Simulation summary

When the (001) surface of La3In2Ga2 in C2/m (7.8 Å film) is calculated with r2SCAN, the mean distance to the closest neighbouring atom is 2.877 angstrom, the extent of the slab's atomic coordinates along the surface normal is 5.457 angstrom and the shortest interatomic distance is 2.501 angstrom. We ran r2SCAN on substitutional Sb on the Bi site (8-fold site) in tetragonal CaCuBi$_2$ in P4/nmm, #129 (1 of 16 replaced) (remark: doubtful) and found that its mean density of states in a window of roughly ±0.4 eV centred on E$_F$ is 0.423 states/eV per atom. When substitutional Cu on the Be site in monoclinic SrBeF$_4$ in P2$_1$/c, #14 (1 of 8 replaced) is calculated with r2SCAN, the total magnetic moment per cell is 1 μ_B and the maximum spin magnetic moment on a single atom is 0.763 μ_B. We ran SevenNet-l3i5 (machine-learned potential) on Ta2CrS6 in P-31m (remark: doubtful: it includes the strain energy of another functional's geometry) and found that its E$_{form}$ is -0.9 eV/atom. We ran r2SCAN on the (010) surface of TaWSi in Ima2 (9.0 Å film) and found that its WF is 4.0 eV. When a slab cut parallel to the (010) plane of ScHfAu$_4$ (~9 Å thick ({100} of the parent tetragonal lattice), outermost Au replaced by Pt) is calculated with PBEsol, the mean density of states in a window of roughly ±0.2 eV centred on E$_F$ is 0.646 states/eV per atom. When a neutral Se-on-Pt antisite (site 2 of 5) in trigonal PtSeTe in P3m1, #156 (45-atom host supercell, chemical potentials taken from the elemental phases) is calculated with HSE06+D3(BJ) (remark: doubtful: it includes the strain energy of another functional's geometry), the E$_f$ is 1.8 eV. We ran MACE-MPA-0 (machine-learned potential) on rhombohedral Ta$_8$Co$_3$NiAl$_{12}$ in R-3m, #166 and found that its Voigt–Reuss–Hill shear modulus is 104.9 GPa, its Young's modulus (Voigt–Reuss–Hill average) is 263.9 GPa, its second-order elastic constant C$_{11}$ is 317.1 GPa, its second-order elastic constant C$_{12}$ is 111.9 GPa, its second-order elastic constant C$_{13}$ is 110.1 GPa and its second-order elastic constant C$_{33}$ is 338.8 GPa. We ran HSE06 on a neutral Mn vacancy in tetragonal Fr$_2$MnCl$_4$ in I4/mmm, #139 (28-atom host supercell, chemical potentials taken from the elemental phases) and found that its E$_f$ is 5.0 eV. We ran r2SCAN on the (110) surface plane of cubic MnFe$_2$Ga in Fm-3m, #225 (slab thickness = 7.9 Å) (remark: not the ground state) and found that its calculated E$_g$ is 0.0 eV. When a neutral Y vacancy in tetragonal YFeSi in P4/nmm, #129 (24-atom host supercell, chemical potentials taken from the elemental phases) is calculated with MACE-MPA-0 (machine-learned potential), the E$_f$ is 2.9 eV. We ran r2SCAN on tetragonal CaPbMo$_2$O$_8$ in I-4, #82 and found that its compression modulus is 79 GPa. When tetragonal Mg$_6$AuZn in I4/mmm, #139 is calculated with PBEsol, the E$_{form}$ is -0.2 eV/atom. When a neutral Co vacancy (site 2 of 2) in rhombohedral SrCo$_4$O$_8$ in R-3m, #166 (26 atoms/cell) is calculated with AM05, the mean density of states in a window of roughly ±0.4 eV centred on E$_F$ is 0.755 states/eV per atom, the spin polarization around the Fermi energy is -50.52 %, the total magnetic moment per cell is 6.965 μ_B and the maximum spin magnetic moment on a single atom is 0.799 μ_B. When a neutral H interstitial in Ca2Ir3Si in R-3m (24-atom cell) is calculated with TPSS, the mean density of states in a window of roughly ±0.4 eV centred on E$_F$ is 0.584 states/eV per atom. When substitutional Sr on the Ba site in monoclinic BaZrAs$_2$O$_8$ in C2/m, #12 (1 of 4 replaced) is calculated with PBEsol, the calculated largest energy gap near the Fermi level is 3.724 eV and the calculated electronic gap between occupied and empty levels is 3.724 eV.